formula & space group & system & method & remark & result \\
\hline
Nb3ZrBi2P2 & P3m1 & - & PET-OMat-S (machine-learned potential) & - & lowest zone-centre optic mode frequency (negative when imaginary) 66.09 cm⁻¹ \\
Sb4N6Se & Pnnm & - & SevenNet-0 (machine-learned potential) & - & lowest zone-centre optic mode frequency (negative when imaginary) -44.69 cm⁻¹ \\
Na2CdMnCl6 & R3 & - & PET-OMat-S (machine-learned potential) & - & lowest zone-centre optic mode frequency (negative when imaginary) 72.54 cm⁻¹ \\
Ti3MnPd4 & P4/mmm & - & PET-OMat-S (machine-learned potential) & - & lowest zone-centre optic mode frequency (negative when imaginary) 55.17 cm⁻¹ \\
CaAgSn2 & P4/nmm & - & HSE06 & - & lowest zone-centre optic mode frequency (negative when imaginary) 15.87 cm⁻¹ \\
FePtPd3Cu3 & Pmm2 & - & EAM (force field) & - & lowest zone-centre optic mode frequency (negative when imaginary) 100.1 cm⁻¹ \\
ordered Hg0.75Zn0.25Se & Amm2 & - & LDA & - & lowest zone-centre optic mode frequency (negative when imaginary) 16.29 cm⁻¹ \\
BaLi2Pd & Cmcm & - & PET-OMat-S (machine-learned potential) & - & lowest zone-centre optic mode frequency (negative when imaginary) 51.40 cm⁻¹ \\
KLaSSe & R3m & - & PBEsol & - & lowest zone-centre optic mode frequency (negative when imaginary) 93.71 cm⁻¹ \\
RePt2SSe5 & P3m1 & - & rVV10 & - & lowest zone-centre optic mode frequency (negative when imaginary) 26.21 cm⁻¹ \\
ZrTi2Mo & P4/mmm & - & EAM (force field) & doubtful: it relaxed to a cell whose proportions differ from the given one's by over 8% & lowest zone-centre optic mode frequency (negative when imaginary) 145.1 cm⁻¹ \\
MnRhCoGe & F-43m & - & LDA & - & lowest zone-centre optic mode frequency (negative when imaginary) 208.0 cm⁻¹ \\
Al2GaP2As & I4mm & - & GFN1-xTB (tight binding) & - & lowest zone-centre optic mode frequency (negative when imaginary) 63.90 cm⁻¹ \\
Ta4Ru5 & I4/mmm & - & PET-OMat-S (machine-learned potential) & - & lowest zone-centre optic mode frequency (negative when imaginary) 82.55 cm⁻¹ \\
Ti3Pt12Cu & P4/mmm & - & SevenNet-0 (machine-learned potential) & - & lowest zone-centre optic mode frequency (negative when imaginary) 35.03 cm⁻¹ \\
C18H16N2O4 & P-1 & at p = 1.5 GPa & rVV10 & - & lowest zone-centre optic mode frequency (negative when imaginary) 70.00 cm⁻¹ \\
La2CdZnBi2O2 & P-4m2 & - & PBEsol & - & lowest zone-centre optic mode frequency (negative when imaginary) 35.02 cm⁻¹ \\
Ti2CoAl3 & P63/mmc & - & EAM (force field) & doubtful: it relaxed to a cell whose proportions differ from the given one's by over 8% & lowest zone-centre optic mode frequency (negative when imaginary) -60.74 cm⁻¹ \\
C6H6BrN & P21/m & at p = 3 GPa & r2SCAN+D3(BJ) & - & lowest zone-centre optic mode frequency (negative when imaginary) 36.25 cm⁻¹ \\
ordered Al0.25Ga0.75SBr & Cm & - & PET-OMAD-S+D3(BJ) (machine-learned potential) & - & lowest zone-centre optic mode frequency (negative when imaginary) 42.76 cm⁻¹ \\
C2H6Cl2SO & P21 & at p = 4 GPa & rVV10 & - & lowest zone-centre optic mode frequency (negative when imaginary) 55.14 cm⁻¹ \\
beta-BaCu2S2 & - & under +5.4% shear between [001] and [100] & r2SCAN & doubtful: the differences between the cells may be largely numerical noise or rounding & lowest zone-centre optic mode frequency (negative when imaginary) 66.78 cm⁻¹ \\
Be2Sn2P3Bi & C2 & - & PET-OMAD-S (machine-learned potential) & - & lowest zone-centre optic mode frequency (negative when imaginary) 74.89 cm⁻¹ \\
NbPd2CoSi4 & Pm & - & PET-OMat-S (machine-learned potential) & - & lowest zone-centre optic mode frequency (negative when imaginary) 86.71 cm⁻¹ \\
Ge3SeTe2 & P3m1 & - & PET-OMAD-S (machine-learned potential) & - & lowest zone-centre optic mode frequency (negative when imaginary) 61.95 cm⁻¹ \\
CuMn2InTe4 & I-42m & - & SevenNet-0 (machine-learned potential) & - & lowest zone-centre optic mode frequency (negative when imaginary) 46.90 cm⁻¹ \\
AgScSiSe4 & I-4 & - & PBEsol & - & lowest zone-centre optic mode frequency (negative when imaginary) 41.47 cm⁻¹; mean high-frequency relative permittivity 8.233; n_avg (long-wavelength limit, mean over directions) 2.869 \\
C6H28N6S6Pb2 & P-1 & - & MACE-MPA-0 (machine-learned potential) & - & lowest zone-centre optic mode frequency (negative when imaginary) 26.45 cm⁻¹ \\
Mn3STe2 & Imm2 & - & PET-OMat-S (machine-learned potential) & not the ground state & lowest zone-centre optic mode frequency (negative when imaginary) 39.85 cm⁻¹ \\
Zr2Se3 & R-3 & - & PET-MAD-S 1.6 (machine-learned potential) & - & lowest zone-centre optic mode frequency (negative when imaginary) 76.45 cm⁻¹ \\
C6H6N2O2Te & P-1 & - & rVV10 & - & lowest zone-centre optic mode frequency (negative when imaginary) 34.82 cm⁻¹ \\
Be4MgTe5 & I-4m2 & - & PET-OMat-S+D3(BJ) (machine-learned potential) & - & lowest zone-centre optic mode frequency (negative when imaginary) 46.69 cm⁻¹ \\